At the HSE06 level, LiV3O8 (lithium trivanadate) (#11) shows a calculated bandgap of 2.97 eV.